First-principles data

gas-phase dissociation V(NMe2)2⁻ → V(NMe2) + NMe2⁻ by ωB97M-V//ωB97X-D3(BJ) (remark: not checked against measurements; a ground state's spin is unsure) => dissociation energy at 0 K 3.01 eV
monoclinic HfO2 in P21/c, Sn on Hf's site next to interstitial H, charge 0, spin 1/2, about C1 symmetry, nucleus: O with 3 Hf at 2.12 to 2.22 Å and 1 Sn at 2.34 Å, 2.34 Å from the atom with the most spin by HSE06 (remark: this charge is never the stable one) => principal ¹⁷O hyperfine value (smallest in size) -41.0 MHz, principal ¹⁷O hyperfine value (middle in size) -41.1 MHz, principal ¹⁷O hyperfine value (largest in size) -65.6 MHz, core-polarization part of the isotropic ¹⁷O hyperfine coupling 5.95 MHz
bare (110) face of RuAl, surface Ru atom (bonded to 6 Al and 4 Ru, and to N of the adsorbate; level with the adsorbate-free surface's top heavy atom; one of 2 alike) beside reacted NF3 (split into N (on Al and Ru) and 3 × F (on Al and Ru)), coverage 1.00 × 10¹⁴ cm⁻² by RPBE ΔSCF on r2SCAN+rVV10 geometries (remark: its lab check passed, but had no case like this; its calibration, in a metal, may not carry over; other products may be lower) => core-level Ru 3d5/2 binding energy (from the Fermi level, calibrated to one measured line) 279.32 eV
Au in Fm-3m, slip by 1/2[1-10] on (110) by r2SCAN => slip vector length 2.916 Å
O solute at the (11-22)[1-100] symmetrical tilt grain boundary in hcp Ru, 1 solute atom per 0.95 nm² by PBEsol (remark: only its sign in r2SCAN was checked against measurements) => Rice-Wang change in the work of separation per solute atom (negative if embrittling) (solute at its most stable site on either fracture surface) -3.77 eV
α-AlF3(01-12) with one added AlF3 unit, ligand transfer F* + SiCl4 → Cl* + SiFCl3, which hands Cl to the added Al atom (originally bonded to 5 F), 1.92 nm² cell by ωB97M-V//r2SCAN+rVV10 (remark: not checked against measurements; the product has a lower form) => reaction energy (from the separated reactants to the separated products) 0.68 eV, desorption energy of the gaseous product 1.13 eV
reaction Ir(EtCp)(cod)* → Ir(cyclo[CCH2CH2CHCHCH2CH2CH])(EtCp)* + H* on Ir(111) precovered with 5.0 O per nm², 1.61 nm² cell, cod: 1,5-cyclooctadiene by rev-vdW-DF2 (remark: this method missed its lab check on clean surfaces' barriers; the barrier may be too high, as the path starts above the reactants' lowest state; any barrier to entering the layer is left out) => energy of the transition state relative to the gas-phase reactant -0.54 eV
low-density non-crystalline InGaZnO4 (mass density 5.53 g/cm³), Ga atom (bonded to 4 O; 2.79 Å from the defect) at an O vacancy holding one H (charge -1; as H on metal; the missing O was bonded to 1 In, 1 Ga and 1 Zn; nearest metals Ga at 1.8 Å, Zn at 1.9 Å, In at 2.6 Å, Ga at 2.8 Å and Ga at 3.4 Å) by LAK on r2SCAN geometries (remark: such values missed their lab check; a learned potential made the glass; metals trap two of the electrons, and in HSE06 such forms are almost never as stable as charge +1) => quadrupole coupling C_Q of ⁷¹Ga -16.0 MHz
amorphous Si3N4, surface groups: 4.3 NH2/nm² + 4.3 NH/nm², reaction N-H* + Ru(tmm)(CO)3 → N-Ru(CO)3(tmm·H)* (Ru(tmm)(CO)3 = tricarbonyl(trimethylenemethane)ruthenium) at a full inhibitor layer of benzotriazole (bound by benzotriazole + NH2* → C6H4N3* + NH3; 3.4 per nm²), slab cell with a surface area of 1.16 nm² by ωB97M-V//r2SCAN+rVV10 (remark: not checked against measurements; a higher saddle may lie on the way; from a constrained structure, not a true saddle; its edge-sharing tetrahedra may be unusually reactive; one patch of a glass that a learned potential made; the slab has a lower form; the true top may be higher) => transition-state energy (relative to the separated reactants) 2.36 eV, activation barrier (from the adsorbed state) 3.04 eV, shift of the transition-state energy by the inhibitor (inhibited less uninhibited surface, each at its best site) 1.81 eV
(101)-oriented α-cristobalite SiO2 with a single-silanol surface concentration of 4.9 × 10¹⁴ cm⁻², N atom (in C9H24N3Zr; bonded to 2 C and Zr; one of 3 alike) of the adsorbed product of the step O-H* + Zr(NEtMe)4 → O-Zr(NEtMe)3* + HNEtMe, coverage 0.61 × 10¹⁴ cm⁻² by PBEsol ΔSCF on r2SCAN+rVV10 geometries (remark: not checked against measurements; the product may have lower forms) => core-level N 1s binding-energy shift (relative to N bonded to 2 C and Zr in gaseous Zr(NEtMe)4) 0.26 eV
surface dissociation step CCCC(ad) → 2 C2(ad) on rhodium(111) by RPBE//rev-vdW-DF2 (remark: not checked against measurements) => reaction energy (each species adsorbed separately) 0.16 eV
amorphous Al2O3 slab with an areal density of 7.2 OH per nm², etch step *Al + *OH + HF(g) + HF(g) → *Al-F + HF(g) + H2O(g) (HF turning OH into H2O, with a second HF as the proton's relay), A = 1.11 nm² per surface cell by r2SCAN+rVV10 (remark: one patch of a glass that a learned potential made; other bonds change too; the surface is metastable, as it has a lower form) => zero-point correction to the activation barrier (from the adsorbed state) -0.03 eV, zero-point correction to the co-adsorption energy of both molecules before reaction 0.18 eV
clean W(110), reaction HfCp(OMe)3 → C8H13HfO3* + H* (by C-H scission; HfCp(OMe)3 = (cyclopentadienyl)trimethoxohafnium) at a full inhibitor layer of aniline (bound by aniline → C6H6N* + ½ H2; 2.0 per nm²), less one molecule per cell,, 1.48 nm² surface unit cell, gas-phase pressure of 10 Pa by transition-state theory on rev-vdW-DF2//r2SCAN+rVV10 (remark: not checked against measurements; with estimated vibrations) => log10 of the net rate per site in s⁻¹, ignoring competing reactions (150 °C) 4.1, log10 of the net rate per site in s⁻¹, ignoring competing reactions (250 °C) 4.1, log10 of the net rate per site in s⁻¹, ignoring competing reactions (350 °C) 4.1
the reaction Ta(Cp)* → Ta(cyclo[CCHCHCHCH])* + H* on Si-terminated TaSi2(10-12) by rev-vdW-DF2 => C-H distance in the transition state (breaking bond) 1.68 Å, magnitude of the transition state's imaginary frequency (rigid slab) 938 cm-1, net Bader charge on the adsorbate in the transition state 0.10 e, zero-point correction to the forward barrier -0.19 eV
HfO2 (polar orthorhombic, No. 29) doped with La and Mo on 6.25% and 3.12% of the cation sites respectively, stress-free, single Hf29La2MoO64 special quasirandom structure, collective polarization reversal through the nonpolar tetragonal intermediate by HSE06 on r2SCAN+rVV10 geometries (remark: not checked against measurements) => switching barrier 42.2 meV per formula unit
amorphous Al2O3 film on a monolayer of MoS2, O atom (bonded to 3 Al at 1.79 to 1.83 Å; 3.0 Å from the defect's centre; 2.3 Å into the amorphous Al2O3 from the interface) at an O dangling bond (backed by one Al) (charge +1; 0.2 Å into the amorphous Al2O3 from the interface) in a stack by PBEsol ΔSCF on HSE06+D3(BJ) geometries (remark: atoms' shifts narrowly missed their lab check; one small model of the interface; atoms move off their sites) => core-level O 1s binding-energy shift (relative to the mean line inside the amorphous Al2O3 without the defect) 1.35 eV, initial-state part of the O 1s shift (relative to the mean line inside the amorphous Al2O3 without the defect) 1.38 eV, final-state (screening) part of the O 1s shift (relative to the mean line inside the amorphous Al2O3 without the defect) -0.03 eV
H-terminated Si(110), reaction GeH3SiH3(g) + H* → SiH3* + GeH4(g) (exchange with a surface group; the molecule's Si atom gives one of its own H atoms to the leaving group, and takes the surface's) at a surface Si atom, lateral cell size 1.25 nm² by HSE06-D3(BJ)//r2SCAN+rVV10 (remark: its k-points omit Γ, so the gap may be too wide) => computed gap of the thin slab with its surface states (before the step) 2.51 eV, highest occupied level of the slab (before the step, relative to vacuum) -5.53 eV, lowest unoccupied level of the slab (before the step, relative to vacuum) -3.02 eV, computed gap of the thin slab with its surface states (at the transition state) 2.51 eV, computed gap of the thin slab with its surface states (after the step, with any gaseous product gone) 2.49 eV, highest occupied level of the slab (after the step, with any gaseous product gone, relative to vacuum) -5.55 eV
c-In2O3, B-for-In substitution (B_In), Wyckoff position 24d, coordinated by 6 O at an average distance of 2.19 Å by DD-RSH-CAM (remark: the carriers may be the host's own; a charge may not be stable; the host's gap may be too wide) => transition level above valence band (+2/0) 2.05 eV, transition level below conduction band (+2/0) 1.63 eV
AuAl2 in Fm-3m, No. 225 by r2SCAN + defect scattering theory (remark: not checked against measurements; spin-orbit coupling would change it) => residual resistivity per at.% of excess Au (dilute limit, with Au on Al's site as the compensating defect) 5.17 μΩ cm, residual resistivity per at.% of excess Al (dilute limit, with Al on Au's site as the compensating defect) 2.38 μΩ cm
non-crystalline Ta2O5, reaction Ta-O + H2 → Ta-H + H-O of one molecule with one Ta-O bond, at the saddle point, for one site chosen for a low-lying TS (bond length 1.92 Å, attacked Ta neighbors: 5 O, leaving O neighbors: 2 Ta, Ta–O–Ta angle: 132°) by r2SCAN+rVV10 (remark: a learned potential made the glass; reducing the cations instead may be far more favourable; the attacked bond doesn't fully break) => imaginary wavenumber with the rest of the glass held still 932 cm-1, distance from the attacked Ta to the leaving O 2.19 Å, distance from the attacked Ta to the molecule's attacking H 1.89 Å, distance from the molecule's attacking H to the transferred H 1.02 Å, distance from the leaving O to the transferred H 1.22 Å
reaction Ta(HN(CH3)2)(N(CH3)2)2N* → Ta(N(CH3)2)2N* + HN(CH3)2* on N-terminated ε-TaN(10-11) by harmonic transition-state theory on rev-vdW-DF2 (remark: this method missed its lab check on barriers) => log10 of the forward rate constant in s⁻¹ (200 °C) 6.3, log10 of the forward rate constant in s⁻¹ (300 °C) 7.8, log10 of the forward rate constant in s⁻¹ (400 °C) 8.8, log10 of the backward rate constant in s⁻¹ (300 °C, per site at unit coverages) -3.3
indium-doped HfO2, monoclinic P21/c polymorph, 18.8% cation-site substitution, 4.69% of O sites vacant as compensation, stress-free, Hf26In6O61 SQS supercell, one configuration by HSE06 => mean static permittivity (at fixed strain) 15.9, lowest principal static permittivity (at fixed strain) 13.7, middle principal static permittivity (at fixed strain) 16.5, highest principal static permittivity (at fixed strain) 17.5
wurtzite GaN, Mg-for-Ga substitution neighboring a Ga-site vacancy (Mg_Ga–V_Ga), charge -1, spin 3/2, about C1 symmetry, nucleus: Ga with 4 N at 1.93 to 1.95 Å, 5.15 Å from the atom with the most spin by DD-PBE0 on HSE06 geometries (remark: the isotropic part lacks core polarization) => isotropic ⁶⁹Ga hyperfine coupling a -31.3 MHz, axial ⁶⁹Ga hyperfine coupling b (A∥ = a + 2b) 1.03 MHz
monoclinic (P21/c) ZrO2 with Ti on 12.5% of the cation sites, clamped to the polar phase's (111) plane at +2% biaxial strain, in its own lowest orientation, one quasi-random Zr28Ti4O64 cell by r2SCAN+rVV10 => effective coordination number of Ti 6.1, mean bond length of Ti 2.025 Å, effective coordination number of Zr 6.7, mean bond length of Zr 2.136 Å, effective coordination number of O 3.3, mean bond length of O 2.116 Å
H2S adsorbed on bare Nb(110), coverage 0.81 per nm², intact by r2SCAN+rVV10 (remark: at best metastable, as a reacted form is lower in r2SCAN+rVV10) => shortest bond from adsorbate S to surface Nb 2.53 Å, largest change in S-H bond length on adsorption 0.022 Å
amorphous TiO2 with 4.1 OH per 100 Å² of surface, TiCl4 adsorbed, 1.46 nm² surface unit cell, gas-phase pressure of 10 Pa by transition-state theory on r2SCAN+rVV10 (remark: not checked against measurements; one patch of a glass that a learned potential made; the adsorbed molecule has a nearly broken bond) => log10 of the equilibrium fractional coverage by the intact molecule, ignoring reactions (250 °C) -0.1
a-In–Ga–Zn–O with cation ratio In:Ga:Zn = 3:1:2, O atom (bonded to 1 In and 3 Zn at 1.96 to 2.07 Å), non-defective cell, melt-quench realization 5 by r2SCAN (remark: such values missed their lab check; a learned potential made the glass) => quadrupole coupling C_Q of ¹⁷O -3.11 MHz, field-gradient asymmetry η 0.83
ZrO2, tetragonal, S.G. P42/nmc, εxx = εyy = -3% referred to the polar phase's (001) plane, this phase's own lowest-energy orientation by LDA (remark: the same calculation in r2SCAN+rVV10 missed its lab check) => mean static permittivity (at fixed strain) 34.2, static permittivity normal to the film (at fixed strain, with its fourfold axis along the film's normal) 19.7, lowest principal static permittivity (at fixed strain) 19.7, middle principal static permittivity (at fixed strain) 38.3, highest principal static permittivity (at fixed strain) 44.7
the gas-phase reaction Fe(dmae)3 → Fe(dmae)2 + dmae, dmae: 2-dimethylaminoethoxo by r2SCAN-D4//PBE0-D3(BJ) (remark: not checked against measurements; a ground state's spin is unsure) => bond dissociation enthalpy at 298 K 264.7 kJ/mol